Computed values

Task: estimate the r2SCAN result for yttrium diffusion by exchange with a vacancy in CNb in #225 (substitutional on the Nb site, paired with V_Nb) (remark: not checked against measurements; activation energies built on it missed their lab check).
Answer: activation energy for migration in three dimensions 4.80 eV and E$_{saddle}$,max (solute hops) − E$_{min}$ (solute–vacancy pair) 4.20 eV

Q: What does collision-limit rate theory on r²SCAN-D4//ωB97X-D3(BJ) give for the gas-phase ligand-exchange reaction Ti(CH$_3$CH(CH$_3$)O)4 + Al(CH$_3$)$_3$ → Ti(CH$_3$CH(CH$_3$)O)3(CH$_3$) + Al(CH$_3$CH(CH$_3$)O)(CH$_3$)$_2$ (remark: not checked against measurements; no saddle was found, and the real rate may be far lower; the pair may be trapped as a complex)?
A: The upper-bound log₁₀[k$_∞$(100 °C)/(cm³ molec⁻¹ s⁻¹)] is -10.5, the upper-bound log₁₀[k$_∞$(200 °C)/(cm³ molec⁻¹ s⁻¹)] is -10.1, the upper-bound log₁₀[k$_∞$(300 °C)/(cm³ molec⁻¹ s⁻¹)] is -9.8 and the upper-bound log₁₀[k$_∞$(400 °C)/(cm³ molec⁻¹ s⁻¹)] is -9.7.